Simulation summary

[PBEsol+D3(BJ)] gallium mononitride, (0001) biaxial strain, ε = +1%: strain energy per atom = 2.897 meV/atom, half-trace of the in-plane stress tensor (compression negative) = 4.102 GPa